Computed values

Q: What does r2SCAN-D4//ωB97X-D3(BJ) give for the reactant complex of the gas-phase reaction Al(CH3CH(CH3)O)(CH3)2 + cyclo[OSiH2OSiH2] → Al(OSiH2OSiH2OCH(CH3)2)(CH3)2 (singlet; second reactant: a molecular model of a siloxane ring of two Si; surface modeled: silica) (remark: not checked against measurements)?
A: The H(298 K) − ΣH(free reactants, 298 K) is -94.7 kJ/mol.